Calculated properties

At the MACE-MPA-0 (machine-learned potential) level, Ga5P4Sb (space group Imm2, orthorhombic) shows a volume of 22.4 Å³/atom.